With r²SCAN+rVV10, we obtain for orthorhombic Rb2LiFeAs2 [#72] a cell volume per atom of 25.5 Å³ per atom.
Calculations on PbCdOS [P63mc] with r2SCAN yield a cell volume per atom of 21.8 Å³ per atom.